{"formula": "low-density amorphous InGaZnO₄ (5.24 g/cm³)", "case": "O atom (bonded to 1 In and 2 Ga; 3.82 Å from the defect) at an O vacancy (charge +2; the missing O was bonded to 2 Ga and 1 Zn; nearest metals Zn at 1.7 Å, Ga at 2.6 Å, Ga at 2.8 Å, Ga at 3.6 Å and Ga at 3.7 Å)", "xc": "LAK on r2SCAN geometries", "remark": "such values missed their lab check; a learned potential made the glass; includes a lasting rearrangement of the glass", "nuclear quadrupole coupling constant C_Q of ¹⁷O [MHz]": 4.15}